formula	symmetry	case	functional	remark	ρ_0↑ (↑ = spin parallel to the starting moments) [μΩ-cm]	ρ_0↓ (↓ = spin antiparallel to the starting moments) [μΩ-cm]
Al2Ti	Cmmm	antisite disorder, long-range order parameter 0.74, where 1 is ordered and 0 random, begun with parallel moments, atoms at rest, averaged over directions	PBEsol + Kubo-Greenwood	not checked against measurements; relaxed without spin	290	290